Calculated properties

HSE run on ordered W0.5Mo0.5S1.5Se0.5, two-dimensional crystal (remark: doubtful) finished: E_vac − E_CBM = 3.51 eV